{"compound": "monoclinic HfO2", "space_group": "P21/c", "system": "Mg on Hf's site next to interstitial Cu, charge -3, atom: O with 1 Cu at 2.01 Å, 2 Hf at 2.07 to 2.09 Å, 1 Mg at 2.09 Å and 1 O at 2.54 Å, 2.0 Å from the defect", "method": "r2SCAN ΔSCF", "remark": "such values missed their lab check", "O 1s BE shift referenced to the same crystallographic site in the pristine host [eV]": -1.25, "O 1s XPS chemical shift vs. the mean of all oxygen sites in the defect-free crystal [eV]": -1.50, "initial-state component of the oxygen 1s XPS chemical shift, referenced to the same crystallographic site in the defect-free host [eV]": -0.92, "screening contribution to the O 1s binding-energy shift with respect to the corresponding site in the pristine crystal [eV]": -0.33}
{"compound": "hydroxylated w-ZnO(0001) with a bridging OH coverage of 5.6 nm⁻²", "system": "O atom (in C3H9O3Sn; bonded to C and Sn, and to Zn of the surface) of the adsorbed product of the step O-H* + Sn(OMe)4 → O-Sn(OMe)3* + MeOH, adsorbed at an areal density of 0.92/nm²", "method": "HSE06 ΔSCF on r2SCAN+rVV10 geometries", "remark": "not checked against measurements; the slab has an unscreened polarization field; the product may have lower forms", "core-level O 1s binding-energy shift (relative to O bonded to C and Sn in gaseous Sn(OMe)4) [eV]": -2.53}
{"compound": "monoclinic HfO₂(001) film on an amorphous SiO₂ substrate", "system": "O atom (bonded to 1 Si at 1.58 Å and 1 Hf at 2.03 Å with an angle of 114°; 3.2 Å from the defect's centre; 0.3 Å into the amorphous SiO2 from the interface) at an O vacancy with 2 Al in place of 2 Hf beside it (charge 0; 1.3 Å into the monoclinic HfO2 from the interface) in a stack", "method": "r2SCAN ΔSCF on HSE06 geometries", "remark": "atoms' shifts narrowly missed their lab check; one small model of the interface; includes this model's interface dipole", "ΔEB(O 1s) relative to the average inside defect-free monoclinic HfO₂ [eV]": 0.00}
{"compound": "hexagonal La₂O₃", "space_group": "P3̄m1", "system": "vacancy-hafnium pair (V_La–Hf_La), charge -2, on the O site with 4 La at 2.37 to 2.45 Å, atom: O with 1 Hf at 2.09 Å and 3 La at 2.48 to 2.72 Å, 2.1 Å from the defect", "method": "PBEsol ΔSCF on r2SCAN geometries", "remark": "such values missed their lab check", "O 1s BE shift referenced to the same crystallographic site in the pristine host [eV]": 0.10, "O 1s XPS chemical shift vs. the mean of all oxygen sites in the defect-free crystal [eV]": -0.16}
{"compound": "a-Al₂O₃ on a-InGa₃Zn₂O₈", "system": "O atom (bonded to 1 H at 0.99 Å, 1 Al at 1.79 Å and 1 Ga at 2.04 Å; bonded to the added H; 0.8 Å into the amorphous InGa3Zn2O8 from the interface) at interstitial H (charge +1; 1.6 Å into the amorphous InGa3Zn2O8 from the interface) in a stack", "method": "r2SCAN ΔSCF on HSE06 geometries", "remark": "atoms' shifts narrowly missed their lab check; one small model of the interface", "O 1s XPS peak shift toward higher binding energy from the average position inside the amorphous InGa₃Zn₂O₈ before the defect is introduced [eV]": 1.45}
{"compound": "amorphous In-Zn oxide (In:Zn = 1:3)", "system": "O atom (neighbours Zn at 2.01 Å (which has 4 O), Zn at 2.04 Å (3 O), Zn at 2.05 Å (4 O), Zn at 2.10 Å (4 O), Zn at 2.44 Å (5 O); 3.21 Å from the defect) at an O vacancy with one H 2.2 Å away (charge -1; as H on metal; the missing O was bonded to 1 In and 3 Zn; the metals nearest to the vacant site are Zn at 1.6 Å, In at 1.9 Å, Zn at 2.1 Å, Zn at 2.2 Å and Zn at 3.2 Å)", "method": "HSE06 ΔSCF on r2SCAN geometries", "remark": "not checked against measurements; a learned potential made the glass; the structure isn't a minimum in HSE06; it may ionize in a larger cell; metals trap two of the electrons, and in HSE06 such forms are almost never as stable as charge +1; without the cell's charged background, about 0.2 eV higher per unit of positive charge", "ΔEB(O 1s) with respect to the pristine-film O average [eV]": -0.50}
{"compound": "bare Cu(100)", "system": "O atom (bonded to 2 H, and to Cu of the surface) of intact adsorbed H2O, coverage 0.99 per nm²", "method": "r2SCAN ΔSCF on r2SCAN+rVV10 geometries", "remark": "not checked against measurements", "EB(O 1s) + Φ(adsorbate-free surface) − EB(O 1s of O bonded to 2 H in gas-phase H₂O) [eV]": -1.93, "O 1s binding-energy shift excluding final-state relaxation, with the pre-adsorption surface work function added (reference: O bonded to 2 H in gas-phase H₂O) [eV]": 1.90, "final-state (FS) term of the O 1s CLS (ref. O bound to 2 H in H₂O gas, adsorbate-free surface WF added) [eV]": -3.83}
{"compound": "In-Ga-Zn oxide (amorphous, 3:2:1 metal atomic ratio)", "system": "O atom (neighbours In at 2.06 Å (which has 6 O), In at 2.13 Å (5 O), Zn at 2.14 Å (5 O), In at 2.37 Å (4 O); 3.51 Å from the defect) at an O vacancy holding one H (charge -1; as H on metal; the missing O was bonded to 2 In, 1 Ga and 1 Zn; nearest metals Ga at 1.6 Å, In at 2.1 Å, In at 2.2 Å, Zn at 2.9 Å and Zn at 3.0 Å)", "method": "HSE06 ΔSCF on r2SCAN geometries", "remark": "not checked against measurements; a learned potential made the glass; it may ionize in a larger cell; metals trap two of the electrons, and in HSE06 such forms are almost never as stable as charge +1; without the cell's charged background, about 0.2 eV higher per unit of positive charge", "ΔEB(O 1s) with respect to the pristine-film O average [eV]": -0.81}